First-principles data

| compound | theory | remark | smallest bond length between Si of the adsorbate and Hf of the surface [angstrom] | minimum Si-Si bond length between adsorbate and surface [angstrom] | smallest bond length between H of the adsorbate and Hf of the surface [angstrom] | maximum Si–H bond distance in the adsorbate [angstrom] | r_max(Si–Si), adsorbate-internal bonds [angstrom] |
|---|---|---|---|---|---|---|---|
| Si-terminated HfSi(210) slab with Si3H8 adsorbed (bulk axes b < c < a) | rev-vdW-DF2 | an adsorbate has partly split | 2.74 | 2.76 | 1.99 | 1.65 | 2.84 |